Calculated properties

In experiments on HfS2 (P-3m1), the bulk modulus is 31.9 GPa.
Task: estimate the DFT-r2SCAN result for HfS2 (No. 164).
Answer: B_0 28 GPa

Task: estimate the r2SCAN+rVV10 result for Ti2V2Co (No. 139).
Answer: B_0 162 GPa

As measured, UN (Fm-3m) has a bulk modulus of 200 GPa.
Task: estimate the DFT-PBEsol result for UN (No. 225).
Answer: B_0 241 GPa

Experiment gives PbTiO3 (tetragonal perovskite, P4mm) a bulk modulus of 88 GPa (single crystal, Brillouin light scattering).
Task: estimate the r2SCAN+U+rVV10 result for PbTiO3 (No. 148).
Answer: B_0 47 GPa

Task: estimate the DFT-r2SCAN result for SnTa2O6 (No. 15).
Answer: B_0 125 GPa

Task: estimate the DFT-r2SCAN result for GaAlO3 (Pna21).
Answer: B_0 210 GPa

Q: What does r2SCAN+rVV10 give for YMg3Ni (No. 63)?
A: The B_0 is 51 GPa.

Q: What does DFT-r2SCAN give for ReCu63 (No. 225)?
A: The B_0 is 165 GPa.

Task: estimate the DFT-r2SCAN result for Pd5Cu2Au5 (No. 12).
Answer: B_0 168 GPa

Q: What does DFT-r2SCAN give for NaBiTi2O6 (No. 146)?
A: The B_0 is 120 GPa.

Task: estimate the r2SCAN+rVV10 result for Tl3AgTe2 (No. 14).
Answer: B_0 30 GPa

Task: estimate the r2SCAN+rVV10 result for Nb5Al (Cmmm).
Answer: B_0 170 GPa